Computed values

| crystal | space group | functional | NbAl3–NbCo3 mixing energy (I4/mmm endmembers as reference) [meV atom⁻¹] |
|---|---|---|---|
| NbAl2Co | Fmmm | MACE-MPA-0 (machine-learned potential) | 180.7 |